DFT results

* W2AgCuAl8 (P312), Nb_W (next to 9 Al and 3 Cu), 1 out of 6: r²SCAN substitution energy -0.5 eV